First-principles data

With r2SCAN, we obtain for tetragonal Co2RhPd (No. 123) an avg. Bader charge (Co) of 0.40 e, an avg. Bader charge (Rh) of -0.40 e and an avg. Bader charge (Pd) of -0.40 e.
Calculations on orthorhombic CdSiN2 (No. 33) with r2SCAN yield an avg. Bader charge (Cd) of 1.06 e, an avg. Bader charge (Si) of 3.18 e and an avg. Bader charge (N) of -2.12 e.
Calculations on cubic Ca7Y (No. 225) with r2SCAN yield an avg. Bader charge (Ca) of 0.64 e and an avg. Bader charge (Y) of -4.49 e.
With r2SCAN, we obtain for Hf2FeRh (P4/mmm) an avg. Bader charge (Hf) of 1.43 e, an avg. Bader charge (Fe) of -1.05 e and an avg. Bader charge (Rh) of -1.82 e.
With r2SCAN, we obtain for hexagonal GdCuPb (No. 194) an avg. Bader charge (Gd) of 1.51 e, an avg. Bader charge (Cu) of -0.41 e and an avg. Bader charge (Pb) of -1.09 e.
With r2SCAN, we obtain for hexagonal Hf3FeGa3Ge2 (No. 189) an avg. Bader charge (Hf) of 1.45 e, an avg. Bader charge (Fe) of -0.79 e, an avg. Bader charge (Ga) of -0.17 e and an avg. Bader charge (Ge) of -1.53 e.
With r2SCAN, we obtain for rhombohedral Y2Co17 (No. 166) an avg. Bader charge (Y) of 1.69 e and an avg. Bader charge (Co) of -0.20 e.
Calculations on Au4AlP10 (R3m) with r2SCAN yield an avg. Bader charge (Au) of -0.30 e, an avg. Bader charge (Al) of 2.02 e and an avg. Bader charge (P) of -0.08 e.
With r2SCAN, we obtain for tetragonal Zr2Pt2In (No. 127) an avg. Bader charge (Zr) of 1.77 e, an avg. Bader charge (Pt) of -1.74 e and an avg. Bader charge (In) of -0.05 e.
Calculations on Y2RuZn16 (R3m) with r2SCAN yield an avg. Bader charge (Y) of 1.65 e, an avg. Bader charge (Ru) of -0.75 e and an avg. Bader charge (Zn) of -0.16 e.
With r2SCAN, we obtain for tetragonal Mn2Co2Ir2GaAl (No. 115) an avg. Bader charge (Mn) of 0.80 e, an avg. Bader charge (Co) of -0.16 e, an avg. Bader charge (Ir) of -1.92 e, an avg. Bader charge (Ga) of 0.50 e and an avg. Bader charge (Al) of 2.06 e.
With r2SCAN, we obtain for Sr2Mg6Sn3 (P-62m) an avg. Bader charge (Sr) of 1.38 e, an avg. Bader charge (Mg) of 1.21 e and an avg. Bader charge (Sn) of -2.92 e.